First-principles data

Within r²SCANh, GeSi₁₁C₁₂ (space group P31m) is found to have a computed band gap with spin-orbit coupling of 3.23 eV, a density of 3.50 g/cm³ and an energy above competing phases of 36 meV/atom.
Bi8AuSc7(BO3)16 (space group P-1) was studied in r²SCANh, where its computed band gap with spin-orbit coupling equals 2.85 eV and its density equals 5.68 g/cm³.